Compound & Space group & Case & measured & Theory & Remark & Result \\
\hline
α-molybdenum(III) chloride & - & two-dimensional crystal, 2-layer slab & - & LDA & doubtful & vacuum work function 5.29 eV \\
Mg$_2$AsI & P3m1, No. 156 & (11$\bar{2}$0) slab, slab thickness = 6.2 Å & - & LDA & - & electron affinity χ 4.34 eV \\
beta-gallium mononitride & - & (110) slab, slab thickness = 9.6 Å & GaN (wurtzite, P63mc): electron affinity 4.1 eV (298 K) & r²SCAN & - & electron affinity χ 4.20 eV \\
LaLuCO & R3m & (11-20) surface, 3.6 Å film & - & MACE-MPA-0 (machine-learned potential) & - & surface energy 0.93 J/m2 \\
ordered PbTe$_{0.75}$Se$_{0.25}$ & Pm$\bar{3}$m, No. 221 & - & - & GFN1-xTB (tight binding) & - & mean atomic volume 29.2 Å^3/atom \\
Pt$_3$Pd$_3$CoMn & P$\bar{4}$m2, No. 115 & - & - & LDA & - & DOS within ~0.4 eV of E$_F$ 1.222 states/eV per atom; spin polarization near E$_F$ -25.73 %; maximum spin magnetic moment on a single atom 3.554 μB \\
geikielite (MgTiO3) & R-3 & (0001) surface, 14.0 Å film & - & r²SCAN & - & ionization potential (IP) 4.51 eV \\
hcp elemental ruthenium & P6$_3$/mmc, No. 194 & (10$\bar{1}$0) slab, slab thickness = 18.6 Å & - & PBE & doubtful: it includes the strain energy of another functional's geometry & surface energy 2.99 J/m2 \\